Calculated properties

[r²SCAN] amorphous InGaZnO4, Zn atom (bonded to 5 O; 3.17 Å from the defect) at an O vacancy holding one H (charge -1; as H on metal; the missing O was bonded to 2 Ga and 1 Zn; nearest metals Zn at 1.6 Å, Ga at 1.8 Å, Ga at 1.9 Å, Zn at 3.2 Å and In at 3.3 Å) (remark: not checked against measurements; a learned potential made the glass; it may ionize in a larger cell; metals trap two of the electrons, and in HSE06 such forms are almost never as stable as charge +1; without the cell's charged background, about 0.2 eV higher per unit of positive charge; with the core hole its sign may differ): initial-state Zn 1s core-level shift (CLS) from the mean Zn binding energy in the defect-free film = -0.17 eV, initial-state Zn 1s core-level binding energy shift relative to the same atom in the defect-free structure = -0.01 eV